According to r²SCAN-L, A15 Cr3Rh (Pm-3n) ((001)-plane biaxial strain: +1%, cell clamped out of plane) has a computed bandgap of 0.00 eV. Experimentally, unstrained Cr3Rh (A15, Pm-3n) has a band gap of 0 eV (a metal, no gap).
At the r²SCAN+D3(BJ) level, Cl7 Fe1 Te1 (P1) shows a computed bandgap of 1.93 eV.